## silicon-assisted abstraction MoO2Cl2* + Si* → MoO2Cl* + SiCl* on Mo(110) precovered with 16.9 Si per nm², cell cross-section 1.12 nm^2
harmonic transition-state theory on optB88-vdW//rev-vdW-DF2 results
remark: the same calculation in rev-vdW-DF2 missed its lab check on clean surfaces' barriers; the surface itself rearranges
log10 of the reverse rate constant in s⁻¹ at 300 °C, per site at unit coverages: -1.8

## the reaction SiN* → N* + Si* on Ni-terminated δ-Ni2Si(100) (axes b < a < c)
harmonic transition-state theory on optB88-vdW//rev-vdW-DF2 results
remark: the same calculation in rev-vdW-DF2 missed its lab check on barriers; the surface itself rearranges
log10 of the reverse rate constant in s⁻¹ at 300 °C, per site at unit coverages: 7.7

## CH2CH2I* dissociation to C2H4* + I* at the (0001) surface of ruthenium
harmonic transition-state theory on rev-vdW-DF2 results
remark: this method missed its lab check on barriers; no saddle, as the path falls straight to the products; a reactant or product has no intact minimum
log10 of the reverse rate constant in s⁻¹ at 300 °C, per site at unit coverages: -4.9

## the reaction RhO(EtCp)* → Rh(EtCp)* + O* on Rh(211)
harmonic transition-state theory on rev-vdW-DF2 results
remark: this method missed its lab check on barriers; the barrier may be far too high, as the path may not begin at the reactant's lowest pose
log10 of the reverse rate constant in s⁻¹ at 300 °C, per site at unit coverages: 7.7

## reaction MoO2Cl2* + SiI3* → MoO2Cl* + SiClI3* on the Si-terminated tetragonal MoSi2(112) surface
harmonic transition-state theory on rev-vdW-DF2 results
remark: this method missed its lab check on barriers; the surface itself rearranges; an adsorbate has partly split; close to its periodic image, so may depend on the cell's size; only an estimate, as no saddle converged
log10 of the reverse rate constant in s⁻¹ at 300 °C, per site at unit coverages: -4.2

## the reaction TiF2* + H* → TiF* + HF* on Si-terminated C49-TiSi2(021) (axes a < c < b)
harmonic transition-state theory on rev-vdW-DF2 results
remark: this method missed its lab check on barriers; the saddle is only one stage's, and another may be higher; DFT didn't follow the whole path
log10 of the reverse rate constant in s⁻¹ at 300 °C, per site at unit coverages: 10.5

## splitting of adsorbed C2H2 into adsorbed CHC and one hydrogen adatom on the Al-terminated (001) face of theta-phase CuAl2 precovered with oxygen at an areal density of 13.7 atoms/nm², cell cross-section 1.46 nm^2
harmonic transition-state theory on r2SCAN+rVV10//rev-vdW-DF2 results
remark: the same calculation in rev-vdW-DF2 missed its lab check on clean surfaces' barriers; the surface itself rearranges; the layer rearranges into a lower form than its reference; the layer has a lower arrangement that the search missed; counts from the reactant's rearranged layer; may include a further rebuilding of the surface
log10 of the reverse rate constant in s⁻¹ at 300 °C, per site at unit coverages: -4.5

## dissociation of adsorbed CH2CHCC into adsorbed CHCHCC and H on Mo/N-terminated β-Mo2N(001)
harmonic transition-state theory on r2SCAN+rVV10//rev-vdW-DF2 results
remark: the same calculation in rev-vdW-DF2 missed its lab check on barriers
log10 of the reverse rate constant in s⁻¹ at 300 °C, per site at unit coverages: 8.2

## SiH2F* dissociation to SiH2* + F* at the (211) surface of iridium
harmonic transition-state theory on r2SCAN+rVV10//rev-vdW-DF2 results
remark: the same calculation in rev-vdW-DF2 missed its lab check on barriers
log10 of the reverse rate constant in s⁻¹ at 300 °C, per site at unit coverages: 6.9

## Al(C2H5)2* → Al(C2H5)* + C2H5* step on the Al-terminated (110) facet of γ-TiAl
harmonic transition-state theory on RPBE//rev-vdW-DF2 results
remark: no saddle, as the path falls straight to the products; a reactant or product has no intact minimum
log10 of the reverse rate constant in s⁻¹ at 300 °C, per site at unit coverages: 9.3

## the reaction B2* → 2 B* on Si-terminated tetragonal WSi2(112)
harmonic transition-state theory on RPBE//rev-vdW-DF2 results
remark: an adsorbed atom has sunk below the surface; the surface itself rearranges; the barrier may be too low, as DFT didn't follow the whole path
log10 of the reverse rate constant in s⁻¹ at 300 °C, per site at unit coverages: 2.0

## reaction Co(cyclo[CCHCHCHCH])* → Co* + cyclo[CCHCHCHCH]* on Co/Si-terminated CoSi(100) precovered with 15.4 Si per nm², cell cross-section 1.17 nm^2
harmonic transition-state theory on optB88-vdW//rev-vdW-DF2 results
remark: the same calculation in rev-vdW-DF2 missed its lab check on clean surfaces' barriers; the surface itself rearranges; the layer rearranges into a higher form than its reference, and a lower one may exist; the barrier may be too high, as the path starts above the reactants' lowest state; the saddle has no imaginary mode on a rigid slab
log10 of the reverse rate constant in s⁻¹ at 300 °C, per site at unit coverages: -7.6